Calculations on LaZrSe₃ (space group Cmcm) with r2SCAN+rVV10 yield a principal EFG component Vzz at the La site of -5.56 ×10²¹ V/m², an EFG asymmetry parameter η at the La site of 0.27, a La quadrupolar coupling magnitude of 27.7 MHz, a frequency of the uppermost La NQR line of 5.89 MHz, a principal EFG component Vzz at the Zr site of -3.32 ×10²¹ V/m² and an EFG asymmetry parameter η at the Zr site of 0.42.
With r2SCAN, we obtain for Ba₂AuIn₇ (space group P4̄m2) a ratio of absorption cross-section to particle volume for a small sphere suspended in water at wavelengths of 400 to 700 nm of 14 μm²/μm³ and a ratio of absorption cross-section to particle volume for a small sphere suspended in water at wavelengths of 700 to 1350 nm of 5.5 μm²/μm³.
With r2SCAN, we obtain for Pt₃Ag (space group P4/mmm) a mean Bader basin volume V_Bader of Pt of 16.1 Å3 and a mean Bader basin volume V_Bader of Ag of 14.7 Å3.
Calculations on YScPt (space group P6̄2m) with r2SCAN yield a mean Bader basin volume V_Bader of Y of 16.8 Å3, a mean Bader basin volume V_Bader of Sc of 12.5 Å3 and a mean Bader basin volume V_Bader of Pt of 38.4 Å3.
Calculations on Pt2In3 (space group P-3m1) with r2SCAN (remark: metallic, and in good metals electrons carry most of the heat) yield a κel at 300 K from the Wiedemann–Franz relation of 80 W m⁻¹ K⁻¹, a B/G ratio of 2.72, a longitudinal acoustic velocity of 3.97 km s⁻¹, a shear wave velocity of 1.97 km s⁻¹, an average elastic wave velocity vm of 2.21 km s⁻¹, a Debye temperature TD of 242 K and a minimum lattice thermal conductivity κ_min of 0.59 W m⁻¹ K⁻¹.
Calculations on Ca₆MgGa₅ (space group Cmmm) with r2SCAN yield a spectral position of the reflectivity minimum of 550 nm and a reflectance at the dip minimum of 53 %.
With r2SCAN+rVV10, we obtain for BaPdSb3 (space group Cmcm) a Drude plasma frequency of 4.37 eV, an rms electron group velocity at EF of 7.36 ×10⁵ m/s, a λ × ρ0 of 20.3 ×10⁻¹⁶ Ω m², an ωp,min of 1.78 eV, a largest intraband plasma frequency of 5.44 eV and an electrical resistivity times electron mean free path (ρ·λ) for transport along the best axis of 13.3 ×10⁻¹⁶ Ω m².
Calculations on tetragonal spinel CuMn₂O₄ with r2SCAN+U yield a copper 3d occupation number per atom of 9.4, a normalized first moment of the occupied Cu 3d projected density of states about EF of -1.74 eV, a manganese 3d occupation number per atom of 4.9, a normalized first moment of the occupied Mn 3d projected density of states about EF of -4.58 eV, an oxygen 2p occupation number per atom of 5.1 and a normalized first moment of the occupied O 2p projected density of states about EF of -4.79 eV.
Calculations on Cr2FeNi (space group Pmmm) with r2SCAN yield a R(450 nm) of 59 %, a R(550 nm) of 63 %, a R(633 nm) of 61 % and a R(650 nm) of 60 %.
With r2SCAN, we obtain for Ca₂IrAl₃ (space group R3̄m) a Drude plasma frequency of 4.50 eV, an rms electron group velocity at EF of 5.77 ×10⁵ m/s, a λ × ρ0 of 15.2 ×10⁻¹⁶ Ω m², an ωp,min of 4.15 eV, a largest intraband plasma frequency of 5.13 eV and an electrical resistivity times electron mean free path (ρ·λ) for transport along the best axis of 12.2 ×10⁻¹⁶ Ω m².
Calculations on Ru3Al2Ge (space group Cmmm) with r2SCAN yield a volume per atom of 13.3 Å³ per atom.
Calculations on YFe4P2 (space group P42/mnm) with r2SCAN yield a (ρλ)_max (worst transport axis) of 28.2 ×10⁻¹⁶ Ω m² and a spin polarisation of the current of 7 %.
Calculations on La₂CuAl₃ (space group P6₃/mmc) with r2SCAN yield an E_form of -0.44 eV per atom.
With r2SCAN, we obtain for CrP₂O₈ (space group C2/c) a bulk modulus B0 of 38 GPa.
With r2SCAN+rVV10 shifted to the HSE06 gap, we obtain for C21H14BrFO2S (space group P-1) an index of refraction at 589 nm along a principal axis tilted 34° from a of 1.72, a refractive index at 589 nm for light polarized at 8° to b of 1.92 and a 589 nm refractive index for polarization 31° off the c-axis of 2.30.
With r2SCAN, we obtain for Rh₅Pt₆Cu (space group Immm) a closest Pt–Cu contact distance of 2.71 Å, a closest Rh–Pt contact distance of 2.72 Å and a shortest Rh–Rh distance of 2.72 Å.